Computed values

CaCu2O3 (Pmmn, no. 59), Au-for-Cu substitution (Au(Cu)), substituted fraction x = 1/16 / BEEF-vdW (remark: doubtful: it includes the strain energy of another functional's geometry) / substitution energy 1.2 eV
Zn6S2Se3Te (Cm, no. 8), P-for-Se substitution (P(Se)) (site 2 of 3), substituted fraction x = 1/9 / DFT-LDA (remark: doubtful: it includes the strain energy of another functional's geometry) / substitution energy 1.6 eV
BaHf3N4 (P6_3/mmc, no. 194), Ti-for-Hf substitution (Ti(Hf)) (site 2 of 2), substituted fraction x = 1/18 / HSE / substitution energy 0.6 eV
Pd5Si (Cmcm, no. 63), Pb-for-Si substitution (Pb(Si)), substituted fraction x = 1/6 / DFT-LDA (remark: doubtful: it includes the strain energy of another functional's geometry) / substitution energy 2.8 eV
Sc2Pt3CuSi4 (P-4m2, no. 115), Co-for-Pt substitution (Co(Pt)) (12-fold site), substituted fraction x = 1/12 / GGA-PBEsol / substitution energy 0.8 eV
InSbSe (Cm), Te substituting for Se (site 2 of 2), 1 in 12 / r2SCAN+D3(BJ) / substitution energy 0.5 eV
CsSiP2O7F (P2_1, no. 4), Ge-for-P substitution (Ge(P)) (site 2 of 2), substituted fraction x = 1/8 / PET-OMat-S (machine-learned potential) / substitution energy 3.9 eV
CuPbF6 (P-1, no. 2), Ga-for-Cu substitution (Ga(Cu)), substituted fraction x = 1/4 / r²SCAN / substitution energy -3.9 eV
CaAu2In (Fm-3m), Ga substituting for Au, 1 in 16 / r²SCAN (remark: doubtful) / substitution energy 0.7 eV
Cu4BiP10 (R3m, no. 160), Sn-for-Bi substitution (Sn(Bi)), substituted fraction x = 1/4 / PET-OMAD-S (machine-learned potential) / substitution energy -0.6 eV
Mg3BN3 (P4/mmm), Li substituting for Mg (4-fold site), 1 in 24 / r2SCAN+rVV10 (remark: doubtful) / substitution energy 1.7 eV
U3Fe2Si7 (P2/m), Zr substituting for U (next to 2 Fe and 12 Si), 1 in 6 / GGA-PBEsol / substitution energy -0.5 eV
VRh (P4/mmm, no. 123), Mn-for-vanadium substitution (Mn(V)), substituted fraction x = 1/16 / r²SCAN / substitution energy 0.8 eV
Zr6TiC7 (C2/m), Sc substituting for Zr (site 1 of 3), 1 in 18 / r2SCAN+SOC (remark: doubtful: it includes the strain energy of another functional's geometry) / substitution energy 1.0 eV
wurtz-kesterite Ag2FeSiS4, Bi-for-Si substitution (Bi(Si)), substituted fraction x = 1/4 / HSE (remark: doubtful: it includes the strain energy of another functional's geometry) / substitution energy 3.0 eV
Cu2Sb-type manganese aluminum germanide (P4/nmm, no. 129), Cr-for-Mn substitution (Cr(Mn)), substituted fraction x = 1/8 / PET-OMat-S (machine-learned potential) / substitution energy 0.3 eV
CdSnS2 (P4/mmm), In substituting for Sn, 1 in 8 / HSE (remark: doubtful: it includes the strain energy of another functional's geometry) / substitution energy -0.2 eV
LaAgO (P4/nmm, no. 129), Pb-for-Ag substitution (Pb(Ag)), substituted fraction x = 1/8 / r2SCAN+rVV10 (remark: doubtful) / substitution energy -0.5 eV
6H-barium ruthenate, Sn-for-Ru substitution (Sn(Ru)) (site 2 of 2), substituted fraction x = 1/6 / r²SCAN / substitution energy -1.3 eV
CaGa4O7 (C2/c, no. 15), S-for-O substitution (S(O)) (site 1 of 4), substituted fraction x = 1/14 / MACE-MPA-0 (machine-learned potential) / substitution energy 3.2 eV
Ir3RhAl4 (I4/mmm, no. 139), Zn-for-Al substitution (Zn(Al)), substituted fraction x = 1/16 / r2SCAN+SOC (remark: doubtful: it includes the strain energy of another functional's geometry) / substitution energy 0.9 eV
Hf4TiC5 (I4/m), Sc substituting for Ti, 1 in 4 / GGA-PBEsol / substitution energy 0.5 eV
In3GaAs4 (Pmm2), Si substituting for In (site 2 of 2), 1 in 12 / r²SCAN / substitution energy 1.5 eV
In3Al2PSb4 (R3m, no. 160), As-for-Sb substitution (As(Sb)) (site 2 of 4), substituted fraction x = 1/16 / MACE-MPA-0 (machine-learned potential) / substitution energy -0.4 eV
ordered GaAs0.625Sb0.375 (Pmm2, no. 25), Te-for-As substitution (Te(As)) (site 1 of 4), substituted fraction x = 1/10 / HSE (remark: doubtful: it includes the strain energy of another functional's geometry) / substitution energy 0.9 eV
Ti2GaN (P6_3/mmc, no. 194), Mn-for-Ti substitution (Mn(Ti)), substituted fraction x = 1/16 / PET-OMat-S (machine-learned potential) / substitution energy 2.0 eV
Y5Ag (P4/mmm, no. 123), Zr-for-Y substitution (Zr(Y)) (site 1 of 3), substituted fraction x = 1/20 / PET-OMAD-S (machine-learned potential) / substitution energy 0.3 eV
Ir3Cu4Al3 (P-1, no. 2), Zn-for-Cu substitution (Zn(Cu)) (next to 4 Al, 4 Cu and 3 Ir), substituted fraction x = 1/12 / r²SCAN / substitution energy -0.1 eV
Cs2AgNbSe4 (Fddd), Ti substituting for Nb, 1 in 4 / r²SCAN / substitution energy 0.2 eV
MgNi2Si2 (I4/mmm), Ge substituting for Si, 1 in 10 / r2SCAN+rVV10 / substitution energy 0.4 eV
Sc10Sb3As3 (P-62m), P substituting for As, 1 in 6 / r²SCAN / substitution energy 0.0 eV
Cu3AsS4 (P-43m), Li substituting for As, 1 in 8 / GGA-PBEsol / substitution energy -0.8 eV